Computed values

When BiCu3O2(SeO3)2Br [Pmmn] is calculated with r2SCAN+rVV10, the rigidity modulus is 27.7 GPa, the elastic modulus is 73.4 GPa, the lateral contraction ratio ν is 0.32, the theoretical density is 5.77 g/cm3, the bulk modulus is 67.4 GPa and the elastic anisotropy (universal index) is 0.24.
We ran r²SCAN on pentlandite-type Co$_9$Se$_8$ and found that its rigidity modulus is 47.2 GPa, its elastic modulus is 109 GPa, its lateral contraction ratio ν is 0.15, its theoretical density is 6.82 g/cm3, its bulk modulus is 52.0 GPa and its elastic anisotropy (universal index) is 0.01.